Calculated properties

bixbyite indium sesquioxide, complex of N substituting for O and Mg substituting for In, charge +2, spin 1, on the In site with 6 O at a mean 2.19 Å, about C1 symmetry, nucleus: In with 5 O at 2.10 to 2.17 Å, 3.47 Å from the atom with the most spin
functional: PBEsol on HSE06 geometries
remark: the isotropic part lacks core polarization
¹¹⁵In isotropic hyperfine constant: 17.6 MHz
axial hyperfine parameter b for indium-115 (with A∥ = a + 2b): 2.48 MHz

C in Fd-3m, interstitial Cl, charge -1
functional: r2SCAN + T-matrix
remark: not checked against measurements
minimum resonant phonon-scattering frequency, sharp or broad, from the phase shifts δ(ω): 7.8 THz

(100) germanium with a 2×1 dimer reconstruction and every dimer atom singly F-terminated, etch step (*Ge)GeF3 + F2(g) → *GeF + GeF4(g) (F2 breaking the last Ge-Ge back bond; once the site has reacted with 2 F2), 1.28 nm² slab model
functional: r2SCAN+rVV10
remark: not checked against measurements; may include the relief of strain in an etched pit
ΔE<sub>rxn</sub> with reactants and products at infinite separation: -5.21 eV

amorphous indium gallium zinc oxide with an atomic ratio of In:Ga:Zn = 5:1:6, Zn atom (bonded to 4 O; 3.80 Å from the defect) at an O vacancy holding one H (charge -1; as H on metal; the missing O was bonded to 4 In; nearest metals In at 1.5 Å, In at 2.1 Å, In at 2.2 Å, In at 2.5 Å and Zn at 3.7 Å)
functional: LAK on r2SCAN geometries
remark: such values missed their lab check; a learned potential made the glass; it may ionize in a larger cell; metals trap two of the electrons, and in HSE06 such forms are almost never as stable as charge +1
QCC C_Q for Zn-67: 13.9 MHz

Ti2AlC in P63/mmc, cleavage on the (0001) plane, MAX-phase structure, cut between atomic planes 2.28 Å apart, with Ti outermost on one side and Al on the other
functional: r2SCAN
remark: r2SCAN probably overstates the clean faces' magnetism
cleavage stress σ at an opening of 0.15 Å (unrelaxed): 11.0 GPa
cleavage stress σ at an opening of 0.3 Å (unrelaxed): 18.5 GPa
cleavage stress σ at an opening of 0.45 Å (unrelaxed): 23.2 GPa
cleavage stress σ at an opening of 0.6 Å (unrelaxed): 25.8 GPa
cleavage stress σ at an opening of 0.8 Å (unrelaxed): 26.7 GPa
cleavage stress σ at an opening of 0.87 Å (unrelaxed): 26.6 GPa

TiAlN<sub>2</sub> in I4<sub>1</sub>/amd, bound S–vacancy pair, with the vacancy on the Al site,, S neighboring 2 N, after a single Ti hop from its own site to one normally held by Al, counting the energy to form the vacancy, S<sub>2</sub> gas as S source, removed Al sent to its elemental reservoir
functional: PBEsol on rescaled r2SCAN geometries
remark: not checked against measurements
energy of solution ΔE<sub>sol</sub> (ZPE not included): 5.25 eV
energy of solution corrected for zero-point vibrations using r2SCAN frequencies: 5.30 eV

As<sub>2</sub>Se<sub>3</sub> in the amorphous state, reaction As-Se + H2 → As-H + H-Se of one molecule with one As-Se bond, for one 2.67 Å As–Se bond chosen for its low-energy transition state, attacked As coordinated by 3 Se, leaving Se by 2 As, As–Se–As angle 108°
functional: r2SCAN+rVV10
remark: not checked against measurements; a learned potential made the glass
relative energy ΔE of the reactant complex (free gas + empty glass = 0): 0.30 eV

Rh(C<sub>2</sub>H<sub>4</sub>)<sub>2</sub>(acac)* on Rh(111) with 6.4 pre-adsorbed CH<sub>3</sub>* per nm², 1.57 nm² cell, acac: acetylacetonate
functional: r2SCAN+rVV10//rev-vdW-DF2
remark: the same calculation in rev-vdW-DF2 missed its lab check on clean surfaces; the slab's lower magnetic state isn't used
adsorption energy E<sub>ads</sub> (negative = bound): -1.04 eV